Calculated properties

When Ni substituting for Ga in wurtzite GaN (No. 186) (charge 0, spin 3/2, about C3v symmetry, nucleus: Ga with 4 N at 1.94 to 1.96 Å, 3.17 Å from the atom with the most spin, mean of 3 alike, the lower in isotropic coupling's size of 2 such) is calculated with HSE06 (remark: the isotropic part lacks core polarization), the ⁶⁹Ga A-tensor eigenvalue of least magnitude is -1.26 MHz, the ⁶⁹Ga principal hyperfine coupling constant (second largest in magnitude) is -3.26 MHz and the principal value of A(⁶⁹Ga) with the greatest magnitude is -4.28 MHz.